Compound, Case, Method, Remark, Result
amorphous In-Ga-Zn oxide (In:Ga:Zn = 2:1:1), "Ga atom (bonded to 6 O at 1.87 to 2.13 Å), defect-free, quenched sample 4", r2SCAN, such values missed their lab check; a learned potential made the glass, ⁷¹Ga quadrupole coupling constant (C_Q) -15.9 MHz; EFG asymmetry parameter η 0.70
gaseous CFI2, name: fluorodiiodomethyl radical, B2GP-PLYP-D3(BJ)//ωB97X-D3(BJ), not checked against measurements, vertical IE 8.11 eV; vertical EA 1.07 eV; adiabatic EA 2.41 eV; vertical detachment energy of the anion 3.25 eV